Simulation summary

| Formula | Space group | Theory | Remark | net spin moment [μ_B/atom] |
|---|---|---|---|---|
| NiPtTe2 | No. 160 | r²SCAN+rVV10 | - | 0.0 |
| C15 NpIr2 | - | DFT-r2SCAN | - | 1.2 |
| Sr4NiPdCu2 | No. 51 | DFT-r2SCAN | - | 0.0 |
| Sr2CdP2 | No. 59 | DFT-r2SCAN | - | 0.0 |
| Sr5Cu6ThO12 | No. 12 | DFT-r2SCAN | - | 0.0 |
| Zr5Te6 | No. 6 | r²SCAN+D4 | - | 0.0 |
| Ba3NTe | P63/mmc | DFT-PBE | - | 0.1 |
| TaNbN2I2 | No. 25 | r²SCAN+rVV10 | - | 0.0 |
| KSbF6 | No. 149 | DFT-PBEsol | - | 0.0 |
| BaCaAc2Te4 | No. 166 | r²SCAN+rVV10 | - | 0.0 |
| Cs2NaAsBr6 | No. 225 | r²SCAN+rVV10 | - | 0.0 |
| Na3AuN4 | No. 123 | DFT-r2SCAN | - | 0.0 |
| 1T-IrTe2 | - | DFT-PBEsol | - | 0.0 |
| HgGaAsS | No. 160 | DFT-r2SCAN | - | 0.0 |
| KAu5 | No. 191 | DFT-r2SCAN | - | 0.0 |
| Th2AsN2 | No. 164 | r²SCAN+rVV10 | the magnetic order is undecided | 0.0 |